{"compound": "(100)-oriented HfF₄ surface", "system": "reaction Hf* + 4 F* + 3 Sn(acac)2(g) → Hf vacancy + HfF(acac)3(g) + 3 SnF(acac)(g) at a top Hf atom (originally bonded to 6 F), 1.52 nm² cell", "method": "RPBE//r2SCAN+rVV10", "remark": "r2SCAN+rVV10 missed its lab check on which materials etch", "overall reaction energy per removed atom [eV]": 0.08}
{"compound": "bulk solid phase of LaF₃", "space_group": "P-3c1", "system": "etch reaction LaF3(s) + CH4(g) → LaF2(CH3)(g) + HF(g)", "method": "r2SCAN+rVV10", "overall reaction energy per removed atom [eV]": 7.44}